DFT results

crystal, space group, system, method, mean outward shift of the defect site's first shell of neighbours [Å], largest shift of a host atom [Å]
zirconium tantalum carbide Zr2TaC, P63/mmc, "neutral C vacancy (V_C), supercell of 32 atoms", DFT (r2SCAN), 0.059, 0.112
SnSi2Ge3, I-4m2, "neutral Si vacancy, 30-atom cell", DFT (PBEsol), -0.430, 0.606
TiWCS, P-6m2, "neutral S vacancy (V_S) (next to 6 W), supercell of 32 atoms", DFT (PBEsol), 0.001, 0.079
indium aluminum phosphide In5AlP6, Pm, "neutral antisite In on the P sublattice (In_P) (site 6 of 6), supercell of 24 atoms", DFT (PBE), 0.186, 0.317